Computed values

Ti (titanium) (#194), O interstitial, energetically preferred site, O with 6 neighboring Ti | r²SCAN | shortest O-Ti interatomic distance 2.08 Å | separation of the oxygen atom from the closest ideal O-neighboring titanium lattice site 2.05 Å